compound	symmetry	system	functional	separation of the neighboring aluminum atoms pulled apart most when sheared to 31.5% strain [Å]
Al3 Nb1	#139	D0₂₂-type, [100] shear on (010), only the resolved shear stress nonzero	DFT (r2SCAN)	3.298